Calculated properties

r2SCAN+rVV10 gives the (01-15) surface of Bi2AsSe (space group R-3m) (remark: perhaps lowered by a distortion) a surface energy of 0.34 J/m².
DFT (r2SCAN) predicts that the (3 1 -1) surface of Ca2Ge3O8 (space group C2/m) has a surface energy of 0.82 J/m².
r2SCAN+rVV10 gives the (010) surface of Hg2ZnTe2S (space group Cmc21) a surface energy of 0.33 J/m².
DFT (r2SCAN) gives the (11-20) surface of Rb4CdBr6 (space group R-3c) a surface energy of 0.15 J/m².